{"formula": "Hf0.5Zr0.5O2:Sc (Pca2₁, 6.25% cation-site substitution, 1.56% of O sites vacant for charge balance)", "case": "coherently strained (111) film, -3% biaxial, disorder represented by one Hf15Zr15Sc2O63 quasirandom cell, single ferroelectric domain, 1-axis long, 3-axis parallel to the fluorite-referenced polarization", "xc": "r²SCAN+rVV10", "remark": "not checked against measurements", "stiffness coefficient C11 [GPa]": 434, "stiffness coefficient C22 [GPa]": 414, "stiffness coefficient C33 [GPa]": 399, "stiffness coefficient C23 [GPa]": 144, "stiffness coefficient C13 [GPa]": 152, "stiffness coefficient C12 [GPa]": 196}
{"formula": "Hf0.5Zr0.5O2:Sr (Pca2₁, 3.12% cation-site substitution, 1.56% of O sites vacant for charge balance)", "case": "coherently strained (111) film, +2% biaxial, disorder represented by one Zr16Hf15SrO63 quasirandom cell, single ferroelectric domain, 1-axis long, 3-axis parallel to the fluorite-referenced polarization", "xc": "DFT (LDA)", "remark": "not checked against measurements", "stiffness coefficient C11 [GPa]": 337, "stiffness coefficient C22 [GPa]": 372, "stiffness coefficient C33 [GPa]": 370, "stiffness coefficient C23 [GPa]": 121, "stiffness coefficient C13 [GPa]": 109, "stiffness coefficient C12 [GPa]": 135}
{"formula": "ZrO2 (polar orthorhombic, No. 29) doped with Sr and Mo on 3.12% and 3.12% of the cation sites respectively", "case": "cell and ions relaxed to zero stress, single Zr30SrMoO64 SQS cell, single-domain state, 1 along the long axis, 3 along P measured from the fluorite phase", "xc": "hybrid DFT (HSE06)", "remark": "not checked against measurements", "stiffness coefficient C11 [GPa]": 248, "stiffness coefficient C22 [GPa]": 364, "stiffness coefficient C33 [GPa]": 359, "stiffness coefficient C23 [GPa]": 117, "stiffness coefficient C13 [GPa]": 64, "stiffness coefficient C12 [GPa]": 93}
{"formula": "wurtzite Al0.67Sc0.33N with B on 8.33% of the cation sites", "case": "(0001) film at +3% biaxial strain, one quasi-random Al28Sc16B4N48 cell, single domain", "xc": "DFT-PBEsol", "remark": "not checked against measurements", "stiffness coefficient C11 [GPa]": 267, "stiffness coefficient C12 [GPa]": 133, "stiffness coefficient C13 [GPa]": 126, "stiffness coefficient C33 [GPa]": 116, "stiffness coefficient C44 [GPa]": 116}